First-principles data

titanium disilicide (Cmcm), W interstitial / optB86b-vdW on r2SCAN geometries (remark: not checked against measurements) / solution energy of W relative to bulk W 4.25 eV
rhodium monosilicide (Pnma), Ni replacing Rh / PBEsol on r2SCAN geometries (remark: not checked against measurements) / Ni impurity formation energy, referenced to bulk Ni and bulk Rh 0.72 eV
zirconium(III) nitride (Fm-3m), Cr interstitial / PBEsol on r2SCAN geometries (remark: not checked against measurements) / solution energy of Cr relative to bulk Cr 7.41 eV
tantalum(III) nitride (P-6m2), Be replacing N / PBEsol on r2SCAN geometries (remark: not checked against measurements; may not be converged with the cell's size) / heat of solution of beryllium (references: bulk Be, N2) 6.41 eV